Q: What does rev-vdW-DF2 give for ZrTe₅ in Cmcm?
A: The volume per atom is 33 Å³/atom.